Simulation summary

When Sr₃Sn₂GeF₁₈ in Immm is calculated with PBEsol, the mixing energy relative to SrSnF₆ and SrGeF₆ in the Fm3̄m structure is 3.306 meV per atom.